crystal, case, method, remark, result
HNEtMe adsorbed on bare C54-TiSi2(001), "coverage 0.64 × 10¹⁴ cm⁻², molecular state", r²SCAN+rVV10, "not checked against measurements; the thin slab distorts; the surface is metastable, as it has a lower form", "E_slab+ads − E_slab − E_ads,free -1.45 eV"
C2H4 adsorbed on bare α-Al2O3(0001), "coverage 0.73 per nm², intact", ωB97M-V//r²SCAN+rVV10, -, "E_slab+ads − E_slab − E_ads,free -0.89 eV"
MeOH adsorbed on amorphous Si3N4 with 4.3 NH2 and 4.3 NH per nm², "coverage 0.86 per nm², intact", RPBE-D3//r²SCAN+rVV10, "not checked against measurements; one small patch, and a learned potential made the glass; the surface is metastable, as it has a lower form", "E_slab+ads − E_slab − E_ads,free -0.74 eV"
H₂O₂/a-InGaZnO₄ with 6.9 surface OH groups per nm², "coverage 0.86 × 10¹⁴ cm⁻², molecular state", ωB97M-V//r²SCAN+rVV10, "not checked against measurements; one small patch, and a learned potential made the glass; the surface is metastable, as it has a lower form", "E_slab+ads − E_slab − E_ads,free -1.18 eV"
SiH₃F on Mo(111), -, r²SCAN+rVV10//rev-vdW-DF2, "the same calculation in rev-vdW-DF2 missed its lab check; some starts fell apart, so it may be short-lived", "chemisorption or physisorption energy (negative if bound) -1.73 eV; E_form (ref. HF(g), SiH₄(g), H₂(g)) -2.88 eV"
SnEt4 adsorbed on α-cristobalite SiO2(101) with 4.9 single silanols per nm², "coverage 0.61 × 10¹⁴ cm⁻², molecular state", RPBE-D3//r²SCAN+rVV10, the same calculation in r2SCAN+rVV10 missed its lab check, "E_slab+ads − E_slab − E_ads,free -0.65 eV"
Sn(NMe2)4 adsorbed on bare monoclinic HfO2(-111), "coverage 0.76 per nm², intact", HSE06-D3//r²SCAN+rVV10, not checked against measurements, "E_slab+ads − E_slab − E_ads,free -3.51 eV"
bis(bis(trimethylsilyl)amido)tin adsorbed on bare Cu(111), "coverage 0.67 × 10¹⁴ cm⁻², molecular state", rev-vdW-DF2, the same calculation in r2SCAN+rVV10 missed its lab check, "E_slab+ads − E_slab − E_ads,free -1.82 eV"
"1,3-dimethylimidazol-2-ylidene adsorbed on hydroxylated anatase TiO2(001), with 4.7 terminal OH per nm²", "coverage 0.78 × 10¹⁴ cm⁻², molecular state", r²SCAN+rVV10, "not checked against measurements; the real surface's reconstruction is left out; at best metastable, as a reacted form is lower in r2SCAN+rVV10", "E_slab+ads − E_slab − E_ads,free -1.53 eV"
Ni(acac)2 adsorbed on Ni/Si-terminated NiSi(111), acac: acetylacetonate, rev-vdW-DF2, "this method missed its lab check; an adsorbed state has a lower form, perhaps behind a barrier", "chemisorption or physisorption energy (negative if bound) -2.47 eV; formation energy relative to Ni(s), CH₄(g), H₂O(g) and H₂(g) 8.68 eV"
NHNH on Ru(101̄1), -, RPBE//rev-vdW-DF2, the same calculation in rev-vdW-DF2 missed its lab check, chemisorption or physisorption energy (negative if bound) -2.40 eV; formation energy referenced to gas-phase NH₃ and H₂ 0.85 eV
H₂S over Pt(111) partly covered by a (2×2) O adlayer of one-quarter monolayer in fcc threefold hollows, "coverage 0.94 × 10¹⁴ cm⁻², molecular state", RPBE, not checked against measurements, "E_slab+ads − E_slab − E_ads,free -0.46 eV"
SiHCl₃ on W(110), -, r²SCAN+rVV10//rev-vdW-DF2, "the same calculation in rev-vdW-DF2 missed its lab check; some starts fell apart, so it may be short-lived", "chemisorption or physisorption energy (negative if bound) -0.72 eV; E_form (ref. HCl(g), SiH₄(g), H₂(g)) -3.26 eV"
"dicobalt hexacarbonyl tert-butylacetylene adsorbed on a free monolayer of MoS2, with one top S in 16 missing", "coverage 0.72 per nm², intact", ωB97M-V//r²SCAN+rVV10, not checked against measurements, "E_slab+ads − E_slab − E_ads,free -1.12 eV"
"NH2 adsorbed on Si(100)-(2×1), with one NH2 and one H on each dimer, and every NH2 on the same side of the row", "coverage 0.85 × 10¹⁴ cm⁻², molecular state", rev-vdW-DF2//r²SCAN+rVV10, "not checked against measurements; at best metastable, as a reacted form is lower in r2SCAN+rVV10; a bond of the surface opens", "E_slab+ads − E_slab − E_ads,free -1.90 eV"
Si(OEt)4 adsorbed on bare Co(0001), "coverage 0.68 per nm², intact", rev-vdW-DF2, the same calculation in r2SCAN+rVV10 missed its lab check, "E_slab+ads − E_slab − E_ads,free -1.25 eV"
"adsorption system of SiH₂Cl₂ on hydroxylated ZrO₂(1̄11) (monoclinic phase), 4.5 bridging OH nm^-2", "coverage 0.75 × 10¹⁴ cm⁻², molecular state", r²SCAN+rVV10, "not checked against measurements; at best metastable, as a reacted form is lower in r2SCAN+rVV10; a bond of the surface opens", "E_slab+ads − E_slab − E_ads,free -1.85 eV"
"SiMe3Cl adsorbed on hydroxylated rutile SnO2(110), with 4.7 terminal OH and 4.7 bridging OH per nm²", "coverage 0.78 × 10¹⁴ cm⁻², molecular state", ωB97M-V//r²SCAN+rVV10, not checked against measurements; depends on the slab's thickness, "E_slab+ads − E_slab − E_ads,free -0.50 eV"
"SiH2(NHtBu)2 adsorbed on Ge(100)-(2×1), with one H on each dimer atom", "coverage 0.39 × 10¹⁴ cm⁻², molecular state", RPBE-D3//r²SCAN+rVV10, not checked against measurements, "E_slab+ads − E_slab − E_ads,free -0.48 eV"
octafluorocyclobutane adsorbed on bare MgO(100), "coverage 0.71 × 10¹⁴ cm⁻², molecular state", r²SCAN+rVV10, not checked against measurements, "E_slab+ads − E_slab − E_ads,free -0.57 eV"
"AlMe2(OiPr) adsorbed on TiN(111), with a full layer of O in the places of the next N", "coverage 1.08 × 10¹⁴ cm⁻², molecular state", vdW-DF2, "not checked against measurements; an idealized termination; counts from the monomer, though the vapour can be largely dimers; a bond of the surface opens", "E_slab+ads − E_slab − E_ads,free -2.35 eV"
"H₂O adsorbed at the fluorinated (101̄0) face of wurtzite ZnO, 11.9 F per square nanometre", "coverage 0.75 × 10¹⁴ cm⁻², molecular state", r²SCAN+rVV10, "not checked against measurements; the surface is metastable, as it has a lower form", "E_slab+ads − E_slab − E_ads,free -0.88 eV"
acetic acid adsorbed on bare Ir(111), "coverage 0.98 per nm², intact", rev-vdW-DF2, the same calculation in r2SCAN+rVV10 missed its lab check, "E_slab+ads − E_slab − E_ads,free -0.80 eV"
RuO4 adsorbed on Ru/Si-terminated CsCl-type RuSi(110), -, r²SCAN+rVV10//rev-vdW-DF2, the same calculation in rev-vdW-DF2 missed its lab check, "chemisorption or physisorption energy (negative if bound) -5.44 eV; formation energy with Ru(s), H₂O(g) and H₂(g) as reference states 1.75 eV"
AlMe2Cl adsorbed on bare GaSb(110), "coverage 0.63 per nm², intact", r²SCAN+rVV10, "this method missed its lab check; counts from the monomer, though the vapour can be largely dimers", "E_slab+ads − E_slab − E_ads,free -1.38 eV"
MoCl₅ adsorbed on Si-terminated t-MoSi₂(112), -, optB88-vdW//rev-vdW-DF2, "the same calculation in rev-vdW-DF2 missed its lab check; some starts fell apart, so it may be short-lived", "chemisorption or physisorption energy (negative if bound) -3.44 eV; formation energy with Mo(s), HCl(g) and H₂(g) as reference states -4.47 eV"
Cu(hfac)2 adsorbed on Al-terminated θ-CuAl2(001) precovered with 21.9 Cu per nm², "1.83 nm² cell, hfac: hexafluoroacetylacetonate", optB88-vdW//rev-vdW-DF2, the same calculation in rev-vdW-DF2 missed its lab check on clean surfaces; the surface itself rearranges; the layer rearranges into a lower form than its reference; it may split as it lands; the layer is metastable, chemisorption or physisorption energy (negative if bound) -3.49 eV; coverage-induced change in adsorption energy from the clean surface (positive if weaker) 3.10 eV
HfCl₄ on clean monoclinic WO₃(001), "coverage 0.92 × 10¹⁴ cm⁻², molecular state", r²SCAN+rVV10, not checked against measurements, "E_slab+ads − E_slab − E_ads,free -1.59 eV"
"C₂H₂ adsorbed on the I-precovered (3.2 nm⁻²), Al/Ni-terminated NiAl(110) surface", 0.94 nm² surface supercell, RPBE//rev-vdW-DF2, the same calculation in rev-vdW-DF2 missed its lab check on clean surfaces, chemisorption or physisorption energy (negative if bound) -1.55 eV; coverage-induced change in adsorption energy from the clean surface (positive if weaker) -0.09 eV
GeH₄ adsorbed on a freestanding graphene sheet, "coverage 0.77 × 10¹⁴ cm⁻², molecular state", RPBE-D3//r²SCAN+rVV10, not checked against measurements, "E_slab+ads − E_slab − E_ads,free -0.20 eV"
HCl adsorbed on Rh(111) precovered with 7.0 Cl per nm², 1.01 nm² cell, r²SCAN+rVV10//rev-vdW-DF2, the same calculation in rev-vdW-DF2 missed its lab check on clean surfaces; the slab's lower magnetic state isn't used, chemisorption or physisorption energy (negative if bound) -0.25 eV